[DD-r2SCAN] diamond-cubic Ge in #227, Au on a lattice site, lowest formation energy configuration for each q (remark: the spin is unsure): lowest of the three principal elastic dipole components, charge +1, Fermi level pinned to the VBM (positive = lattice dilation) = -2.2 eV, elastic dipole P_mid (intermediate eigenvalue, positive for outward expansion of the crystal), charge +1, E_F = VBM = -2.2 eV, largest eigenvalue of the defect force-dipole tensor at charge +1, with the Fermi level at the valence band edge (positive when the defect expands the lattice) = 9.9 eV
[r²SCAN] 2H-AlN, complex formed by the Al vacancy and Sc at the Al position, lowest formation energy configuration for each q (remark: not checked against measurements): lowest of the three principal elastic dipole components, charge -3, Fermi level pinned to the VBM (positive = lattice dilation) = -14.6 eV, elastic dipole P_mid (intermediate eigenvalue, positive for outward expansion of the crystal), charge -3, E_F = VBM = 32.6 eV, largest eigenvalue of the defect force-dipole tensor at charge -3, with the Fermi level at the valence band edge (positive when the defect expands the lattice) = 35.1 eV
[r²SCAN] zircon-type HfO4Si, complex formed by N at the O position and La at the Hf position, lowest formation energy configuration for each q (remark: the pair may not be bound; the supercell may bias an open shell's anisotropy; not checked against measurements): lowest of the three principal elastic dipole components, charge -1, Fermi level pinned to the VBM (positive = lattice dilation) = 27.7 eV, elastic dipole P_mid (intermediate eigenvalue, positive for outward expansion of the crystal), charge -1, E_F = VBM = 29.4 eV, largest eigenvalue of the defect force-dipole tensor at charge -1, with the Fermi level at the valence band edge (positive when the defect expands the lattice) = 31.7 eV
[HSE] cubic Y2O3 in Ia-3, Al on Y's site next to N on O's site, in its lowest form at each charge (remark: not checked against measurements): lowest of the three principal elastic dipole components, charge -1, Fermi level pinned to the VBM (positive = lattice dilation) = -11.0 eV, elastic dipole P_mid (intermediate eigenvalue, positive for outward expansion of the crystal), charge -1, E_F = VBM = -9.6 eV, largest eigenvalue of the defect force-dipole tensor at charge -1, with the Fermi level at the valence band edge (positive when the defect expands the lattice) = -6.3 eV
[HSE] diamond cubic Si in Fd-3m, S on Si's site next to Sn on Si's site, in its lowest form at each charge: lowest principal elastic dipole moment at charge 0 (positive sign: defect expands the lattice) = 3.4 eV, P_2 (q = 0), elastic dipole tensor eigenvalue with P_1 ≤ P_2 ≤ P_3 (positive for expansion) = 7.0 eV, maximum eigenvalue of the elastic dipole tensor P_ij for q = 0 (positive = expansive) = 7.0 eV
[HSE] α-Al2O3 in R-3c, Ge on Al's site next to Mg on Al's site, in its lowest form at each charge (remark: not checked against measurements): lowest principal elastic dipole moment at charge 0 (positive sign: defect expands the lattice) = 7.5 eV, P_2 (q = 0), elastic dipole tensor eigenvalue with P_1 ≤ P_2 ≤ P_3 (positive for expansion) = 9.0 eV, maximum eigenvalue of the elastic dipole tensor P_ij for q = 0 (positive = expansive) = 9.0 eV
[DD-r2SCAN] cubic diamond (C), complex formed by interstitial H and S on a lattice site, lowest formation energy configuration for each q: lowest of the three principal elastic dipole components, charge +1, Fermi level pinned to the VBM (positive = lattice dilation) = 19.7 eV, elastic dipole P_mid (intermediate eigenvalue, positive for outward expansion of the crystal), charge +1, E_F = VBM = 33.8 eV, largest eigenvalue of the defect force-dipole tensor at charge +1, with the Fermi level at the valence band edge (positive when the defect expands the lattice) = 33.8 eV
[DD-r2SCAN] 4H-CSi, complex formed by Ti at the Si position and Cl at the C position, lowest formation energy configuration for each q (remark: not checked against measurements): lowest of the three principal elastic dipole components, charge +2, Fermi level pinned to the VBM (positive = lattice dilation) = 5.2 eV, elastic dipole P_mid (intermediate eigenvalue, positive for outward expansion of the crystal), charge +2, E_F = VBM = 30.2 eV, largest eigenvalue of the defect force-dipole tensor at charge +2, with the Fermi level at the valence band edge (positive when the defect expands the lattice) = 32.1 eV
[HSE] wurtzite GaN in P63mc, In on Ga's site next to interstitial Be, in its lowest form at each charge (remark: not checked against measurements): lowest of the three principal elastic dipole components, charge +2, Fermi level pinned to the VBM (positive = lattice dilation) = 16.8 eV, elastic dipole P_mid (intermediate eigenvalue, positive for outward expansion of the crystal), charge +2, E_F = VBM = 17.6 eV, largest eigenvalue of the defect force-dipole tensor at charge +2, with the Fermi level at the valence band edge (positive when the defect expands the lattice) = 18.2 eV
[r²SCAN] BN in F-43m, S on N's site next to Si on B's site, in its lowest form at each charge (remark: not checked against measurements): lowest principal elastic dipole moment at charge 0 (positive sign: defect expands the lattice) = 31.3 eV, P_2 (q = 0), elastic dipole tensor eigenvalue with P_1 ≤ P_2 ≤ P_3 (positive for expansion) = 47.0 eV, maximum eigenvalue of the elastic dipole tensor P_ij for q = 0 (positive = expansive) = 62.7 eV
[DD-r2SCAN] HfZrO4 in Pc, La on Zr's site next to W on Hf's site, an ordered alloy, in its lowest form at each charge (remark: the supercell may bias an open shell's anisotropy; not checked against measurements): lowest of the three principal elastic dipole components, charge -1, Fermi level pinned to the VBM (positive = lattice dilation) = 11.1 eV, elastic dipole P_mid (intermediate eigenvalue, positive for outward expansion of the crystal), charge -1, E_F = VBM = 16.0 eV, largest eigenvalue of the defect force-dipole tensor at charge -1, with the Fermi level at the valence band edge (positive when the defect expands the lattice) = 23.0 eV
[HSE] quartz-type GeO2, complex formed by N at the O position and N at the O position, lowest formation energy configuration for each q (remark: not checked against measurements): lowest principal elastic dipole moment at charge 0 (positive sign: defect expands the lattice) = -13.8 eV, P_2 (q = 0), elastic dipole tensor eigenvalue with P_1 ≤ P_2 ≤ P_3 (positive for expansion) = -3.9 eV, maximum eigenvalue of the elastic dipole tensor P_ij for q = 0 (positive = expansive) = 4.0 eV